Calculated properties

a-SiO2 with a surface OH coverage of 4.1 per nm², reaction O-H* + Ru(cymene)(chd) → O-Ru(cymene)(chd·H)* (Ru(cymene)(chd) = (1,3-cyclohexadiene)(p-cymene)ruthenium) at a full inhibitor layer of bis(dimethylamino)dimethylsilane (bound by SiMe2(NMe2)2 + H* → SiC4H12N* + C2H7N; 2.1 per nm²), cell footprint 1.45 nm²; r2SCAN+rVV10 (remark: not checked against measurements; one patch of a glass that a learned potential made; the slab has a lower form); reaction energy to the adsorbed products, relative to the separated reactants: 0.52 eV
the reaction CH3C(C)CHC(CH3)CHO* + O* → CH3C(C)CHC(CH3)CO* + OH* on Ru(0001); r2SCAN+rVV10//rev-vdW-DF2 (remark: not checked against measurements); reaction energy with each species adsorbed separately: 0.07 eV
adsorbate-free Ge(001)-(2×1), reaction SiH2(g) → SiH2* (addition to dangling bonds; the Si atom bridges the two sites) at neighbouring atoms of two dimers in one row (bare Ge and bare Ge), cell cross-section 2.56 nm² parallel to the surface; rev-vdW-DF2//r2SCAN+rVV10 (remark: not checked against measurements; a structure isn't fully relaxed); reaction energy relative to the separated reactants: -2.68 eV
a-HfO2 with a surface OH coverage of 6.7 per nm², reaction O-H* + HfCl4 → O-HfCl3* + HCl at a full inhibitor layer of 2,2,6,6-tetramethyl-3,5-heptanedione (enol) (bound by Hthd + OH* → C11H19O2* + H2O; 1.7 per nm²), cell footprint 1.19 nm²; optB88-vdW//r2SCAN+rVV10 (remark: not checked against measurements; a surface atom is drawn up, over an unknown barrier; one patch of a glass that a learned potential made); overall energy change of reaction from isolated reactants to isolated products: 0.60 eV
bare (111) face of rhodium, reaction HfCl4 → HfCl3* + Cl*, cell footprint 0.99 nm²; r2SCAN+rVV10 (remark: not checked against measurements; r2SCAN+rVV10's magnetism here may be an artefact); reaction energy to the adsorbed products, relative to the separated reactants: -2.58 eV
the reaction cyclo[CH2CH2CHCHCH]* → CpH* + H* on Ir(111); RPBE//rev-vdW-DF2 (remark: not checked against measurements); reaction energy with each species adsorbed separately: -0.32 eV
reaction Si(CH3)(OC(CH3)(CHC(CH3)(O)))* → acac* + SiCH3* on Co(0001), acac: acetylacetonate; RPBE//rev-vdW-DF2 (remark: not checked against measurements); reaction energy with each species adsorbed separately: 0.04 eV
amorphous Si3N4 film surface with NH2 and NH site densities of 4.3 and 4.3 nm⁻², respectively, reaction N-H* + Hf(OtBu)4 → N-Hf(OtBu)3* + tBuOH (Hf(OtBu)4 = tetrakis(tert-butoxo)hafnium) at a full inhibitor layer of butanal (bound by butanal → C4H8O*; 0.9 per nm²), cell footprint 1.16 nm²; r2SCAN+rVV10 (remark: not checked against measurements; its edge-sharing tetrahedra may be unusually reactive; one patch of a glass that a learned potential made; the slab has a lower form); reaction energy to the adsorbed products, relative to the separated reactants: -1.26 eV
the reaction MoO2Cl2* + SiCl3* → MoO2Cl* + SiCl4* on Si-terminated Mo3Si(110); r2SCAN+rVV10//rev-vdW-DF2 (remark: this method puts whole depositions too far uphill); reaction energy with each species adsorbed separately: 0.89 eV
the reaction I2* → 2 I* on Si-terminated tetragonal MoSi2(112); RPBE//rev-vdW-DF2 (remark: not checked against measurements); reaction energy with each species adsorbed separately: -1.86 eV
*CH3CH(CH3)NCHCH → *CH3C(CH3)NCHCH + *H on NiSi2(111) (Si-terminated); optB88-vdW//rev-vdW-DF2 (remark: not checked against measurements); reaction energy with each species adsorbed separately: 0.83 eV
a-SiC:H with 42 at.% H (modeled as Si40C44H60), reaction Si-H + HF → Si-F + H2 of one molecule with one Si-H bond, for one typical Si–H bond of length 1.49 Å, with Si bound to 2 H and 2 C and the departing H bound to 1 Si; rev-vdW-DF2 on r2SCAN+rVV10 geometries (remark: the same calculation in r2SCAN+rVV10 missed its lab check on reaction energies; the glass is a bond-switching model); reaction energy (relative to the gas-phase molecule and pristine glass, by-product in the gas phase, negative if exothermic): -1.21 eV
SiF2N(CH3)2* decomposition to N(CH3)2* + SiF2* on an Si-terminated MnP-type RhSi(011) slab with axes labelled so that b < a < c; r2SCAN+rVV10//rev-vdW-DF2 (remark: not checked against measurements); reaction energy with each species adsorbed separately: 0.56 eV
Si(100)-(2×1), with one OH and one H on each dimer, and every OH on the same side of the row, reaction Mo(CO)6 → Mo(CO)5* + CO, 1.18 nm² cell; rev-vdW-DF2//r2SCAN+rVV10 (remark: not checked against measurements); reaction energy to the adsorbed products, relative to the separated reactants: 0.50 eV; overall energy change of reaction from isolated reactants to isolated products: 0.63 eV; product desorption energy: 0.13 eV
loss of one N atom from adsorbed CH2N to the Cu(111) surface, leaving CH2* and N*; rev-vdW-DF2 (remark: not checked against measurements); reaction energy with each species adsorbed separately: 1.87 eV
a-TiO2 with a surface OH coverage of 4.1 per nm², reaction O-H* + MoO2Br2 → O-MoO2Br* + HBr, cell footprint 1.46 nm²; optB88-vdW//r2SCAN+rVV10 (remark: not checked against measurements; one patch of a glass that a learned potential made); reaction energy to the adsorbed products, relative to the separated reactants: -0.96 eV; overall energy change of reaction from isolated reactants to isolated products: -0.47 eV; product desorption energy: 0.49 eV